DFT results

compound, symmetry, system, functional, remark, result, measured
Ca3MgO4, Cmmm, "+1.6% uniaxial strain along [001], other dimensions held", DD-RSH-CAM, -, calculated smallest direct gap 7.201 eV, -
Bi2S3, C2/m, -, r2SCAN+rVV10, -, mean distance from the Bi site to its 6 nearest neighbours 2.850 Å, -
RbGeSbBr6, P312, +2% uniaxial strain along [0001], DD-PBE0, -, calculated smallest direct gap 4.280 eV, -
Ba3Mg4O7, Immm, -, DFT-r2SCAN, -, density of states within about 0.4 eV of the Fermi level 0.086 states/eV per atom, -
Ba3SiSe3SO, Cm, -, DFT (LDA), -, formation energy -2.0 eV per atom, -
AuCu3In2, Amm2, -, N12, -, formation energy 0.0 eV per atom, -
SrAuSb, P-6m2, -, DFT-HSE06, -, formation energy -0.9 eV per atom, -
Hg3Se2Te, P3m1, -, DFT-PBEsol, -, volume 31 Å³ per atom, -
SrCa2NAs, P4/mmm, on the lattice of SrCa2NSb, HSE12, -, calculated band gap 1.3 eV, -
SrZn2Bi2, P-3m1, -, BEEF-vdW, -, volume 31 Å³ per atom, -
Ag2CdSnS4, Pm, -, DFT-PBEsol, -, lowest optical phonon at the zone centre (negative if imaginary) 27.03 cm⁻¹, -
Bi2ZrO5, Cmc2_1, -, DFT-HSE06, doubtful, hole mass (harmonic mean over directions) 2.823 m_e, -
Hf2ZrPb3, Cmmm, -, DFT-HSE06, -, formation energy -0.1 eV per atom, -
MgSe, P42/mnm, -0.8% biaxial strain in the (100) plane, GW (G₀W₀@HSE06), -, calculated smallest direct gap 4.605 eV, "unstrained MgSe (zinc blende, F-43m): band gap 4.05 eV (300 K)"
Ir4P4Te3S, R3, +1.5% biaxial strain in the (0001) plane, r2SCAN+D3(BJ), -, volume 18 Å³ per atom, -
CV2, P-3m1, -, DFT-r2SCAN, -, lattice constant a 2.877 Å; lattice constant c 4.502 Å; density 5.861 g/cm³; mean distance to the nearest neighbour 2.017 Å; shortest distance from V to its first shell of neighbours 2.017 Å; longest distance from V to its first shell of neighbours 2.017 Å, "a = 2.906, c = 4.597 Å (Mo2C type, pseudohexagonal), density 5.75 g/cm³ (Mo2C type, x-ray)"
VAl2, Cmmm, -, DFT-PBEsol, without LO-TO splitting, highest zone-center phonon frequency 397 cm⁻¹, -
Ti3Ag, Pm-3n, "-3% biaxial strain in the (001) plane, other dimensions held", DFT-HSE06, -, "density of states within about 0.2 eV of the Fermi level 0.657 states/eV per atom; energy relative to the unstrained cell 30.65 meV/atom; mean in-plane stress, positive in tension -10.88 GPa", -
NbTi2CN2, Amm2, -, DFT-PBEsol, -, lowest optical phonon at the zone centre (negative if imaginary) 56.51 cm⁻¹, -
Si3C2Ge, I-4m2, +3% biaxial strain in the (100) plane, DFT-PBEsol, -, volume 13 Å³ per atom, -
Fe4Ir, I4/m, +3% uniaxial strain along [110], HISS, -, calculated band gap 0.0 eV, -
Mg4ZnAl, I422, -, DFT-PBEsol, -, formation energy 0.0 eV per atom, -
AlSiP, P3m1, -4.5% uniaxial strain along [0001], GW (G₀W₀@r2SCAN), -, calculated band gap 1.4 eV, -
HfTi2C, Cmmm, -, DFT-r2SCAN, without LO-TO splitting, highest zone-center phonon frequency 635 cm⁻¹, -
Ti2VSi3, Amm2, at 4 GPa, DFT-PBEsol, without LO-TO splitting, highest zone-center phonon frequency 425 cm⁻¹, -
ZrNbSn, I4/mmm, +2% biaxial strain in the (110) plane, DFT-PBEsol, -, "density of states within about 0.2 eV of the Fermi level 0.588 states/eV per atom; energy relative to the unstrained cell 16.38 meV/atom; mean in-plane stress, positive in tension 6.030 GPa", -
Li2HfCl6, R-3, -1% uniaxial strain along [11-20], optB88-vdW, -, "energy relative to the unstrained cell 0.328 meV/atom; uniaxial stress, positive in tension -0.481 GPa", -
CoAl4, I4/mmm, -, DFT-HSE06, -, density of states within about 0.2 eV of the Fermi level 0.306 states/eV per atom, -
Cd3Zn2SeTe4, I-4m2, -, CAM-B3LYP, -, volume 31 Å³ per atom, -
Sc4S, R-3m, at 2 GPa, DFT-r2SCAN, without LO-TO splitting, highest zone-center phonon frequency 354 cm⁻¹, -
Re3Si4, I4/mmm, at 8 GPa, SG4, -, density of states within about 0.2 eV of the Fermi level 0.376 states/eV per atom, -
SnCdSeTe, Pmc21, -, SCAN+rVV10, -, formation energy -0.3 eV per atom, -